DFT results

When the reaction SiMe3(NMe2) → SiMe3* + NMe2* (opening one of the surface's Si-O bonds; SiMe3(NMe2) = (dimethylamino)trimethylsilane) on low-cristobalite SiO2(101) carrying 4.9 surface-bound OCH3 species per nm² (A = 1.63 nm² per cell) is calculated with r²SCAN+rVV10 (remark: this method missed its lab check on barriers; a lower path may exist; a lower, reacted state exists), the surface reaction barrier starting from the adsorbed state is 3.05 eV.
When the reaction BCl3(g) → BCl2* + Cl* (dissociative adsorption; BCl2 goes to the Si rest atom and Cl to the Si adatom) at an adatom and the nearest rest atom (bare Si and bare Si) on clean Si(111)-2×2 with adatoms (in-plane supercell area of 1.54 nm²) is calculated with rev-vdW-DF2//r²SCAN+rVV10 (remark: r2SCAN+rVV10 missed its lab check on barriers), the E_act (adsorbed reactants → TS) is 0.21 eV, the relative energy of the TS (separated reactants = 0) is -1.19 eV and the barrier ΔE‡ to the back reaction is 0.77 eV.